Simulation summary

When ordered Hf0.25Zr0.75N [No. 221] is calculated with LAK, the density of states within about 0.4 eV of the Fermi energy is 0.317 states/eV per atom. When V_Se (q = 0) in Cd3SeTe2 [No. 156] (relative to the pure elements, supercell of 24 atoms) is calculated with PET-OMat-S+D3(BJ) (machine-learned potential), the formation enthalpy is 2.6 eV. When the (010) surface of MnP-type palladium monogermanide (thickness t = 3.6 Å) is calculated with DFT-r2SCAN (remark: doubtful: it includes the strain energy of another functional's geometry), the surface energy σ is 1.0 J m⁻². We ran rev-vdW-DF2 on ordered W0.5Mo0.5SeTe [No. 187] and found that its theoretical maximum gap around the Fermi energy is 0.457 eV and its theoretical energy gap between occupied and unoccupied states is 0.457 eV. When the (100) surface of CuAlO2 [Pna21] (13.0 Å film) is calculated with DFT-PBEsol, the theoretical band gap is 0.7 eV. We ran DFT-PBE on O_i (q = 0) in ordered Sn0.5Ge0.25Si0.25 [No. 160] (calculated in a cell of 28 atoms) and found that its largest atomic shift in the host crystal is 0.519 Å. When the (010) surface of PdBiSb [P-1] (10.9 Å film) is calculated with DFT (LDA), the density of states within about 0.2 eV of the Fermi energy is 0.474 states/eV per atom. When V substituting for Ti in HfTiC [Cmmm] (1 in 8) is calculated with DFT-r2SCAN, the substitutional energy is 0.4 eV. When the (11-20) surface of NaNbO3 (sodium metaniobate) [No. 161] (thickness t = 8.1 Å) is calculated with DFT-PBEsol, the conduction band minimum below the vacuum level is 4.2 eV. We ran TPSS on ordered Mg1.5CdZn0.5BeS4 [No. 3] (remark: doubtful: it includes the strain energy of another functional's geometry) and found that its alloy formation enthalpy from the Cmm2 parent compounds Mg3Cd2Zn3S8 and Mg3Cd2Be3S8 is -7.527 meV atom⁻¹. When a neutral Ge vacancy in GeSi3 [Pmn21] (32-atom cell, Si-rich) is calculated with PET-OMAD-S (machine-learned potential), the formation enthalpy is 3.2 eV. We ran HSE06@PBE on a neutral Zn-on-Mg antisite (site 2 of 2) in Mg3ZnO4 [Cmmm] (32-atom cell) and found that its theoretical maximum gap around the Fermi energy is 5.077 eV and its theoretical energy gap between occupied and unoccupied states is 5.077 eV.